Computed values

Mg6CdFeO8 [P4/mmm, no. 123], (001) biaxial strain, ε = -0.5% by PET-OMat-S (machine-learned potential) => energy relative to the unstrained cell 0.405 meV/atom, mean in-plane stress, positive in tension -1.253 GPa